First-principles data

CdMg3Zn2Te6 (space group Cm) was studied in DFT-PBEsol, where its enthalpy of formation equals -0.59 eV atom⁻¹.
SrRhGa$_{3}$ (space group No. 107) was studied in DFT (r2SCAN), where its enthalpy of formation equals -0.59 eV atom⁻¹.
Within DFT-PBEsol, MoWS$_{3}$ (space group No. 6) is found to have an enthalpy of formation of -0.73 eV atom⁻¹.
BaSr2IrO6 (space group C2/m) was studied in DFT-PBEsol, where its enthalpy of formation equals -2.07 eV atom⁻¹.